First-principles data

At the PBEsol level, CsMgNaO2 [C2/c] (remark: doubtful) shows a directionally averaged hole effective mass (harmonic mean) of 3.361 m0. According to HSE06, a Zn_Ge center (site 1 of 3) in AsCu4Ge3La2 [P4mm] (1 in 9) has a D(E) averaged from about 0.4 eV below to about 0.4 eV above E_F of 0.226 states/eV per atom. At the PBEsol level, an Au_Zn^{0} center in Au2PdZn2 [R-3m] (35-atom cell) shows a D(E) averaged from about 0.4 eV below to about 0.4 eV above E_F of 0.242 states/eV per atom. At the optB88-vdW level, VNbO4 [Cmm2] shows a magnetization M of 0.30 Bohr magnetons per atom. At the r2SCAN+D3(BJ) level, the (11-20) surface plane of AlInSc [P-6m2] (13.9 Å film) shows a surface energy per unit area of 1.17 J/m2. According to SevenNet-0 (machine-learned potential), P4SY5 [I4/m] has a G_VRH of 45.41 GPa, an E_Hill of 116.5 GPa, a C11 of 171.0 GPa, a C12 of 54.85 GPa, a C13 of 41.74 GPa and a C33 of 185.7 GPa. According to HSE06, the (010) surface plane of gadolinium monosilicide (GdSi) [Pnma] (7.7 Å film) has a calculated band gap E_g of 0.00 eV. At the r2SCAN level, a Li_Si center in indium pyrosilicate (In2Si2O7) [Fd-3m] (1 in 8) shows a unit cell dimension a of 9.520 Å, an average distance from the impurity site to the 6 nearest atoms of 2.066 Å and an atomic volume change ΔΩ/Ω_0 of 2.769 %.